Compound & Space group & Case & Functional & Remark & Reduction of the lattice thermal conductivity at 300 K [%] & Added thermal resistivity at 300 K [m K/kW] \\
\hline
wurtzite gallium nitride & P63mc, no. 186 & point defect Ni(Ga), neutral defect with 3 unpaired electrons, concentration 1 × 10²⁰ cm⁻³, directionally averaged & HSE06 (partly with r2SCAN force constants) + T-matrix and Boltzmann transport & the same calculation in r2SCAN missed its lab check; leaves out scattering by the defect's spin or reorientation & 6.6 & 0.30 \\